Simulation summary

## Ta2WNb2 in I4mm
GGA-PBEsol results
cell volume per atom: 17.1 Å3/atom

## Sc6Si2TeSe3 in C2
r²SCAN results
D_calc: 4.474 g cm⁻³
average nearest-neighbor distance ⟨d_NN⟩: 2.702 Å
length of lattice vector a: 6.765 Å
unit-cell edge length b: 11.87 Å
unit-cell parameter c: 6.761 Å
conventional unit-cell parameter β: 109.3 degrees

## TaMo3CN3 in P3m1
SevenNet-0 (machine-learned potential) results
elastic constant C11: 270.4 GPa
elastic constant C12: 205.0 GPa
elastic constant C13: 228.7 GPa
elastic constant C33: 438.2 GPa
elastic constant C44: -9.95 GPa

## B7NP6 in I-4m2
r²SCAN results
electron band mass: 0.34 m_e